{"formula": "AsBaHgRb", "sg": "F-43m", "xc": "DFT (PBEsol)", "remark": "doubtful", "static relative permittivity": 39.3}
{"formula": "NaTaO2", "sg": "P63/mmc", "xc": "r2SCAN+D3(BJ)", "static relative permittivity": 10.0}
{"formula": "BaCu2S2", "sg": "I4_1/amd", "xc": "DFT (PBEsol)", "static relative permittivity": 14.0}
{"formula": "BaCdO8S2", "sg": "R-3", "xc": "DFT (PBEsol)", "static relative permittivity": 9.1}
{"formula": "CdMg3S2Te2", "sg": "Pm", "case": "biaxial ε_∥ = -1.5%, (001) plane", "xc": "DFT (PBEsol)", "remark": "doubtful", "static relative permittivity": 8.4}
{"formula": "CFLaN2", "sg": "Cmcm", "xc": "DFT (PBEsol)", "static relative permittivity": 15.3}
{"formula": "La3P3Se2Sr3Te", "sg": "Cm", "xc": "DFT (PBEsol)", "remark": "doubtful", "static relative permittivity": 20.2}
{"formula": "chalcopyrite BCuS2", "case": "biaxial ε_∥ = +2.25%, (100) plane", "xc": "DFT (r2SCAN)", "static relative permittivity": 9.3}
{"formula": "NaLiGa2Se4", "sg": "I-4", "xc": "DFT (r2SCAN)", "static relative permittivity": 8.2}
{"formula": "MgTe2Zn", "sg": "P-4m2", "case": "biaxial ε_∥ = -0.75%, (001) plane", "xc": "r2SCAN+D4", "static relative permittivity": 8.7}
{"formula": "MgNOY", "sg": "Pmc2_1", "xc": "r2SCAN+D3(BJ)-ATM", "static relative permittivity": 13.2}
{"formula": "Mg3Hf2TiIr3Ga3", "sg": "Imm2", "xc": "DFT (PBEsol)", "remark": "doubtful", "static relative permittivity": 35.7}